Formula, Space group, System, Functional, Remark, Result
clean m-HfO₂(1̄11), -, "N atom (in C6H4N3; bonded to C and N, and to Hf of the surface) of reacted benzotriazole (split into C6H4N3 (on Hf) and H (on O)), coverage 0.76 per nm²", r2SCAN+rVV10, other products may be lower, N-C bond distance 1.36 Å; interatomic distance between bonded N atoms 1.37 Å; nitrogen–hafnium bond distance to the surface 2.27 Å; Δz above the uppermost heavy atom of the adsorbate-free surface 0.8 Å
CH3CH(CH3)OH adsorbed on Ru(0001) precovered with 1.3 dmpd per nm², -, "1.59 nm² cell, dmpd: 2,4-dimethylpentadienyl", optB88-vdW//rev-vdW-DF2, the same calculation in rev-vdW-DF2 missed its lab check on clean surfaces, E_ad (negative = bound) -0.86 eV
4H-silicon carbide, -, "O–Sc complex (Oᵢ–Sc_Si), 4H polytype, charge -3, on the Si site with 4 C at 1.88 to 1.89 Å", r²SCAN, -, q_Bader(C) for one atom 3.5 Å from the defect center -2.73 e; q_Bader(Si) for one atom 3.9 Å from the defect center 2.73 e; q_Bader(C) for one atom 4.1 Å from the defect center -2.72 e
monoclinic gallium oxide, -, "substitutional Ca on the Ga site, on the 4i site with 6 O neighbours at a mean 2.00 Å, with the pure elements as reservoirs", HSE06, not checked against measurements, "defect formation energy ΔH_D,q (q = +1, E_F = E_V) 0.14 eV"
W substituting for Al at the coincidence interface of RuAl(110) with Si-terminated 3C-SiC(111), -, "one solute atom per 1.64 nm², matched at 13:20 surface cells, rotated by 16.1°, SiC strained by 0.8% and -1.3%", RPBE, "not checked against measurements; an idealized interface, with no sites tried inside the SiC", "segregation energy at the most stable site, relative to a substitutional site in bulk RuAl (negative = favorable segregation) 0.11 eV"
bilayer of α-In2Se3-type Al2Te3 (fourfold side up) on α-In2Se3-type Al2Te3 (fourfold side down) in AbBcA CaBbC stacking, -, "sites lettered from the bottom, anions in capitals", HSE06-D3(BJ) on r2SCAN+rVV10 geometries, "not checked against measurements; sensitive to the layer spacing, which this method didn't relax", energy relative to AbBcA BcAaB stacking 16.47 meV per unit cell
cubic silicon, Fd3̄m, "V replacing Si at the coherent twin interface with (111) twin plane, charge +1", r²SCAN, "the charge may not stay on the guest; the cell has no gap, so the charge may not stay on the guest", m_V at the fault-plane nearest site 1.30 μ_B; μ(V) far from the fault 1.23 μ_B
cubic platinum dialuminide, Fm3̄m, "Bᵢ diffusion, at rest B takes a site of Pt and pushes that atom out, under 1 bar each of B2H6 and H2, as if the solution stayed dilute and no compound formed", r2SCAN+rVV10 + harmonic transition-state theory on rescaled r2SCAN geometries and vibrations, "not checked against measurements; the lowest interstitial has a host atom off its site, which may take a high barrier to reach; in the undisturbed crystal it would dissolve less, bind to vacancies much more strongly and perhaps move faster; reaching this path from the most stable site may cost more; beyond the dilute limit, so only a formal value", log₁₀ of the permeability Φ (atoms m⁻¹ s⁻¹) at 800 °C 15.5
bixbyite yttrium oxide, -, "N–F complex (N_O–F_O), charge -1, spin 1/2, about C1 symmetry, nucleus: O with 4 Y at 2.21 to 2.29 Å, 2.25 Å from the atom with the most spin", r2SCAN on HSE06 geometries, "this charge is never the stable one; the sign means little, as η is near 1", electric quadrupole interaction constant eQV_zz/h of O-17 0.90 MHz
Mo((CH3)3CN)2(N(CH3)2)2 adsorbed on Mo(110) precovered with 9.1 CO per nm², -, 1.75 nm² cell, rev-vdW-DF2, this method missed its lab check on clean surfaces; it binds differently on the clean surface, shift in adsorption energy vs. the clean surface (positive if weaker) 3.45 eV
amorphous ternary oxide containing gallium and zinc in a mole ratio of 1 to 2, -, "Zn atom (bonded to 4 O; 2.72 Å from the defect) at interstitial H (charge -1; as H on metal; nearest metals Zn at 1.6 Å, Zn at 1.7 Å, Zn at 2.0 Å, Zn at 2.7 Å and Zn at 3.4 Å)", r²SCAN, "not checked against measurements; a learned potential made the glass; usually not the lowest form at this charge; without the cell's charged background, about 0.2 eV higher per unit of positive charge; with the core hole its sign may differ", "initial-state Zn 1s core-level binding energy shift relative to the Zn average in the defect-free film -0.21 eV; Zn 1s BE shift (initial state only, same atom, defective minus pristine) -0.23 eV"
the gas-phase ligand exchange MoCl4 + GeH4 → MoHCl3 + GeH3Cl, -, -, PBE0-D3(BJ)//ωB97X-D3(BJ), not checked against measurements, heat of reaction ΔH at 298 K 41.3 kJ mol⁻¹